B5 O10 Rb3 Zn1 (P21/c, monoclinic) was studied in DFT (r2SCAN), where its computed band gap equals 4.85 eV.

Within DFT (r2SCAN), Li3 Na1 O12 Pa4 (Im-3, cubic) is found to have a computed least direct gap with spin-orbit coupling of 3.05 eV.

Bi2 Pb3 Se4 Te2 (R-3m, rhombohedral) was studied in r2SCAN+rVV10 shifted to the HSE06 gap, where its refractive index at 589 nm (across c) equals 6.51 and its refractive index at 589 nm (along c) equals 5.65.

Within r2SCAN shifted to the HSE06 gap, Pt1 Se1 (P42/m, tetragonal) is found to have a computed onset above band gap of 0.58 eV, an onset of direct absorption at 10 per μm of 1.85 eV, a direct absorption at 589 nm of 25 per μm and an efficiency of an ideal solar cell 0.5 μm thick by direct absorption of 19.6 %.

Within DFT (r2SCAN), Bi2 Ho1 Li3 S6 (C2/m, monoclinic) is found to have an electron effective mass of 0.51 m_e.

Hf1 K3 La3 Te8 (R-3m, rhombohedral) was studied in r2SCAN+rVV10, where its quadrupole coupling size (La) equals 17.0 MHz, its highest NQR line (La) equals 3.64 MHz, its field gradient Vzz (Hf) equals -1.99 ×10²¹ V/m², its field gradient's asymmetry (Hf) equals 0.00, its quadrupole coupling size (Hf) equals 162 MHz and its highest NQR line (Hf) equals 34.7 MHz.

Within r2SCAN+U, Cs8 Fe2 O7 (P21/c, monoclinic) is found to have a gap slope with pressure of 142 meV/GPa, a computed gap slope with log volume of -4.40 eV, a computed least direct gap slope with log volume of -4.64 eV, a log moment slope with log volume of 0.04 and a hydrostatic bulk modulus of 31.1 GPa.

Within DFT (r2SCAN), Ce3 Cl1 Ga4 (I4/mcm, tetragonal) is found to have a colour CIELAB (L*) of 76, a colour CIELAB (a*) of 0.00, a colour CIELAB (b*) of 2 and a colour CIELAB (C*) of 2.